Simulation summary

Calculations on the selenium–vacancy pair in Si (charge 0, spin 1, about C3v symmetry, nucleus: Si with 4 Si at 2.36 to 2.37 Å, 3.99 Å from the atom with the most spin, mean of 6 alike) with PBEsol on HSE06 geometries (remark: the ground state is unsure) yield a net spin on the atom (in its Voronoi cell) of 0.030 electrons.